{"formula": "Tl2HSBr", "sg": "P21/m", "xc": "GGA-PBEsol", "lowest Γ-point phonon frequency excluding acoustic modes (imaginary reported as negative) [1/cm]": 25.47}
{"formula": "tetragonal TaV₂Fe₃", "sg": "P4/mmm", "xc": "GGA-PBEsol", "lowest Γ-point phonon frequency excluding acoustic modes (imaginary reported as negative) [1/cm]": 92.25}
{"formula": "orthorhombic V₅Si", "sg": "Cmmm", "xc": "GGA-PBEsol", "lowest Γ-point phonon frequency excluding acoustic modes (imaginary reported as negative) [1/cm]": 136.5}
{"formula": "Mg2Au3Ag4", "sg": "C2/m", "xc": "PET-OMat-S (machine-learned potential)", "lowest Γ-point phonon frequency excluding acoustic modes (imaginary reported as negative) [1/cm]": 49.79}
{"formula": "tetragonal BaGeAs₂", "sg": "I4̄2d", "xc": "GGA-PBEsol", "lowest Γ-point phonon frequency excluding acoustic modes (imaginary reported as negative) [1/cm]": 55.67}
{"formula": "monoclinic AuAsTe", "sg": "P2₁/c", "xc": "GGA-PBEsol", "lowest Γ-point phonon frequency excluding acoustic modes (imaginary reported as negative) [1/cm]": 34.65}
{"formula": "tetragonal CaPtCuGa₂", "sg": "P4/nmm", "xc": "GGA-PBEsol", "lowest Γ-point phonon frequency excluding acoustic modes (imaginary reported as negative) [1/cm]": -35.14}
{"formula": "tetragonal Y₂VAsO₈", "sg": "I4̄m2", "xc": "SevenNet-0+D3(BJ) (machine-learned potential)", "lowest Γ-point phonon frequency excluding acoustic modes (imaginary reported as negative) [1/cm]": 80.88}